Calculations on Mn6N2NiPt in P4/mmm ((001) plane strained biaxially by +1.2%) with DFT (LDA) yield a lattice strain perpendicular to the (001) planes of -0.551 %.
Calculations on Mn$_{3}$Co in P4/mmm (biaxial ε$_{∥}$ = +3%, (001) plane) with DFT-PBE (remark: doubtful) yield a lattice strain perpendicular to the (001) planes of -2.340 %.
With DFT-PBEsol, we obtain for YSc$_{2}$InN$_{4}$ in P4mm (biaxial ε$_{∥}$ = -2.25%, (001) plane) a lattice strain perpendicular to the (001) planes of 2.361 %.
Calculations on LuCu$_{4}$Al$_{8}$ in I4/mmm (biaxial ε$_{∥}$ = -0.5%, (001) plane) with DFT-r2SCAN yield a lattice strain perpendicular to the (001) planes of 0.255 %.
Calculations on Pt2Ni2GeSi3 in P4mm (+2% biaxial strain in the (001) plane) with DFT-PBE yield a lattice strain perpendicular to the (001) planes of -1.348 %.
With DFT-PBE, we obtain for Ag$_{5}$CuSn$_{2}$ in Pm (biaxial ε$_{∥}$ = +1%, (001) plane) (remark: doubtful) a lattice strain perpendicular to the (001) planes of -1.112 %.
Calculations on CdFeTe$_{2}$ in P-4m2 (biaxial ε$_{∥}$ = +3%, (001) plane) with DFT-PBE yield a lattice strain perpendicular to the (001) planes of -4.075 %.
With DFT-PBE, we obtain for cobalt orthosilicate in Fd-3m (biaxial ε$_{∥}$ = -1.5%, (001) plane) (remark: doubtful) a lattice strain perpendicular to the (001) planes of 1.435 %.